Calculated properties

With rev-vdW-DF2, we obtain for the band of the Si-O stretch of O bonded to Hf and Si (mixed with the Hf-O stretch of O bonded to Hf and Si; one mode per cell) at the reacting site after the step O-H* + Hf(MeCp)2Me(OMe) → O-Hf(MeCp)Me(OMe)* + MeCpH on α-cristobalite SiO2(101) with 4.9 single silanols per nm² (1.6 nm² cell) (remark: the product may have lower forms) a mean length of the stretching bonds of 1.611 Å.